DFT results

formula  space group  system  functional  remark  ν_res, lowest resonant scattering frequency of phonons, sharp or broad, from phase shifts [THz]
β-silicon carbide  -  Zn_Si, neutral defect with 2 unpaired electrons  PBEsol (partly with r2SCAN force constants) + T-matrix  not checked against measurements; leaves out scattering by the defect's spin or reorientation; rough, as its spin state depends on the k-points  4.3
ZnInGaO4  R3m  Gd on In's site, ordered model, neutral  PBEsol (partly with r2SCAN force constants) + T-matrix  not checked against measurements; the real, disordered material conducts heat much less well  2.2
α-gallium oxide  -  Mg_Ga, charge state -1  PBEsol (partly with r2SCAN force constants) + T-matrix  not checked against measurements; the defect's scattering is probably a little low; a charged defect's resonance can depend on the cell's size  4.7
wurtzite gallium nitride  -  Cu_i, charge state +1  r2SCAN + T-matrix  not checked against measurements; the defect's scattering is probably a little low; a charged defect's resonance can depend on the cell's size  2.7
ZB indium phosphide  -  B_P, charge state -2  PBEsol (partly with r2SCAN force constants) + T-matrix  not checked against measurements; the defect's scattering is probably a little low; a charged defect's resonance can depend on the cell's size  2.7